{"formula": "Na₃ScCr₂O₆", "sg": "C2/m, monoclinic", "xc": "r2SCAN+U", "hole mass (at 7° from a) [m_e]": 5.5, "hole mass (along b) [m_e]": 5.6, "hole mass (at 7° from the normal to the ab plane) [m_e]": 9.1}
{"formula": "NaTlCl₃", "sg": "R3, rhombohedral", "xc": "r2SCAN+rVV10", "hole mass (in the ab plane) [m_e]": 4.4, "hole mass (along c) [m_e]": 2.5}
{"formula": "CH₆F₆N₃P", "sg": "R3̄m, rhombohedral", "xc": "r2SCAN+rVV10", "hole mass (in the ab plane) [m_e]": 20, "hole mass (along c) [m_e]": 30}
{"formula": "InSnVBr₆", "sg": "P312, trigonal", "xc": "r2SCAN+U+rVV10", "hole mass (in the ab plane) [m_e]": 1.3, "hole mass (along c) [m_e]": 0.74}
{"formula": "Sr3CaCoO6", "sg": "R-3c", "xc": "r2SCAN+U", "hole mass (in the ab plane) [m_e]": 3.2, "hole mass (along c) [m_e]": 3.4}
{"formula": "BaSnP₂", "sg": "I4̄2d, tetragonal", "xc": "r2SCAN+rVV10", "hole mass (in the ab plane) [m_e]": 0.68, "hole mass (along c) [m_e]": 0.24}
{"formula": "LiPuSe2", "sg": "R-3m", "xc": "DFT-r2SCAN", "hole mass (in the ab plane) [m_e]": 0.37, "hole mass (along c) [m_e]": 3.2}
{"formula": "Li₂BiIO₆", "sg": "R3̄, rhombohedral", "xc": "DFT-r2SCAN", "hole mass (in the ab plane) [m_e]": 2.2, "hole mass (along c) [m_e]": 1.0}
{"formula": "CrSbO₄ (chromium antimonate)", "sg": "I4̄m2, tetragonal", "xc": "r2SCAN+U", "hole mass (in the ab plane) [m_e]": 2.3}
{"formula": "NaGdRe4O16·4H2O", "sg": "P-4n2", "xc": "DFT-r2SCAN", "hole mass (in the ab plane) [m_e]": 19, "hole mass (along c) [m_e]": 28}
{"formula": "RbNa₂Pu₂O₇", "sg": "Cmcm, orthorhombic", "xc": "DFT-r2SCAN", "hole mass (along a) [m_e]": 2.1, "hole mass (along c) [m_e]": 11, "hole mass (along b) [m_e]": 23}
{"formula": "KH2PO4", "sg": "P21", "xc": "DFT-r2SCAN", "hole mass (along b) [m_e]": 44}